{"compound": "the first transition state in the aqueous cleavage of the Si-Sn bond of SiH2(OH)-SnH3 (a cluster model of SiGeSn) by water", "system": "3 further explicit waters, in pure water, direct path with no adduct; at this point: Si-O forms, Si-Sn breaks and H transfer", "method": "B3LYP-D4/C-PCM", "r(Si–Sn_leaving) [Å]": 3.657, "imaginary frequency magnitude [1/cm]": 331, "length of the forming Si–O bond [Å]": 1.712, "attack angle relative to the bond to the leaving group [°]": 177}
{"compound": "transition state 2 of the aqueous-phase SiH₂(OH)-SnH₃ + HF reaction (Si–Sn scission, cluster model of SiGeSn)", "system": "3 further explicit waters, etchant at 1 mol/L, associative path; at this point: 2 H transfers", "method": "B3LYP-D4/C-PCM", "r(Si–Sn_leaving) [Å]": 2.608, "imaginary frequency magnitude [1/cm]": 432}
{"compound": "transition state in the aqueous oxidation of the Si-Sn bond of SiH3-SnH3 (a cluster model of SiGeSn) by peracetic acid", "system": "3 further explicit waters, etchant at 1 mol/L, one-step oxidation; at this point: Si-O forms, Sn-O forms, Si-Sn breaks, O-O breaks and 2 H transfers", "method": "B3LYP-D4/C-PCM", "r(Si–Sn_leaving) [Å]": 2.692, "imaginary frequency magnitude [1/cm]": 398, "length of the forming Si–O bond [Å]": 1.858, "attack angle relative to the bond to the leaving group [°]": 72}
{"compound": "the second transition state in the aqueous cleavage of the Si-Sn bond of Si(OH)3-SnH3 (a cluster model of SiGeSn) by F⁻", "system": "3 further explicit waters, etchant at 1 mol/L, associative path; at this point: Si-Sn breaks", "method": "B3LYP-D4/C-PCM", "r(Si–Sn_leaving) [Å]": 3.032, "imaginary frequency magnitude [1/cm]": 84}
{"compound": "fourth transition state in the aqueous cleavage of the Si-Sn bond of SiH3-SnH3 (a cluster model of SiGeSn) by HF2⁻", "system": "3 further explicit waters, etchant at 1 mol/L, associative path; at this point: H transfer", "method": "B3LYP-D4/C-PCM", "r(Si–Sn_leaving) [Å]": 4.397, "imaginary frequency magnitude [1/cm]": 1306}
{"compound": "second intermediate in the aqueous cleavage of the Si-Sn bond of Si(OH)3-SnH3 (a cluster model of SiGeSn) by F⁻", "system": "3 further explicit waters, etchant at 1 mol/L, associative path; at this point: with the bond broken and a new group on the center", "method": "B3LYP-D4/C-PCM", "r(Si–Sn_leaving) [Å]": 4.886, "Si-F bond length (entering group) [Å]": 1.611, "∠(new bond, bond to LG) [°]": 157}